When a (1 1 0)-oriented surface of orthorhombic CaRhSi₂ (space group #63) is calculated with r²SCAN, the work function is 3.0 eV.

When a (1 1 0)-oriented surface of monoclinic Fe₂Ni₃ (space group #12) is calculated with r²SCAN, the work function is 4.0 eV.

We ran r²SCAN on a (0 0 1)-oriented surface of cherepanovite (AsRh) and found that its work function is 4.8 eV.

When a (1 1 0)-oriented surface of tetragonal AlSi₃W₂ (space group #99) is calculated with r²SCAN, the work function is 4.2 eV.

We ran r²SCAN on a (1 1 1)-oriented surface of tetragonal Ni₆VW (space group #123) and found that its work function is 4.7 eV.

We ran r²SCAN on the (11-28) surface of BaGaGe (space group P63/mmc) and found that its work function is 3.1 eV.

We ran r²SCAN on a (0 0 1)-oriented surface of monoclinic Al₂Mo₃Si₄ (space group #5) and found that its work function is 4.1 eV.

We ran r²SCAN on a (1 0 0)-oriented surface of cubic AlFe₄Zr (space group #216) and found that its work function is 4.4 eV.

We ran r²SCAN on a (1 0 1)-oriented surface of monoclinic Ho₅S₇ (space group #12) and found that its work function is 3.9 eV.

When a (1 0 7̄)-oriented surface of monoclinic Ga₈Tb₃ (space group #12) is calculated with r²SCAN, the work function is 4.1 eV.

When a (0 1 0)-oriented surface of orthorhombic BiLa₃Te₂ (space group #65) is calculated with r²SCAN, the work function is 3.0 eV.

When a (1 0 1)-oriented surface of monoclinic Hf₅N₅Zr (space group #12) is calculated with r²SCAN, the work function is 2.6 eV.